DFT results

When In2MnFeO6 (R3) (on the lattice of Bi2MnFeO6) is calculated with PBE, the N(E) within ~0.2 eV of E_F is 0.523 states/eV per atom, the degree of spin polarisation around E_F is -30.80 % and the max. atomic spin moment m_s is 3.625 μ_B.

We ran PBEsol on Ta3WN4 (Imm2) (-1% (010) biaxial strain) and found that its N(E) within ~0.2 eV of E_F is 0.287 states/eV per atom, its total energy per atom referenced to zero strain is 5.321 meV atom⁻¹ and its mean biaxial stress (tension positive) is -8.134 GPa.

When NdFeCoGe2 (I-4m2) is calculated with PBEsol, the N(E) within ~0.2 eV of E_F is 1.510 states/eV per atom, the degree of spin polarisation around E_F is 63.08 % and the max. atomic spin moment m_s is 3.016 μ_B.

When MgHfFe2Pt2 (Imm2) (+2% (001) biaxial strain, out-of-plane dimension fixed) is calculated with PBE, the N(E) within ~0.2 eV of E_F is 0.713 states/eV per atom, the degree of spin polarisation around E_F is -30.85 %, the max. atomic spin moment m_s is 2.531 μ_B, the total energy per atom referenced to zero strain is 13.12 meV atom⁻¹ and the mean biaxial stress (tension positive) is 6.537 GPa.